Calculated properties

Q: What does r2SCAN molecular dynamics give for the recoil ejection of HfBr3 from the surface of a-HfO2 with 6.7 OH per nm², modified by swapping OH for Br at 6.7 per nm² (HfBr3 with its shared ligands kicked outward normal to the surface, its Hf bonded to 2 surface O atoms and its Br atoms making 1 bonds to surface Hf, Hf 2.07 Å under the uppermost atom, 1.19 nm², 0 K) (remark: not checked against measurements; a learned potential made the glass)?
A: The residual outward E_trans of escaped HfBr3O (est., E_recoil = 11.16 eV) is 0.81 eV and the residual outward E_trans of escaped HfBr3O (est., E_recoil = 12.08 eV) is 1.72 eV.